Calculated properties

Li₂TaNbO₆ in R3 by r2SCAN => atomic volume 11 Å3/atom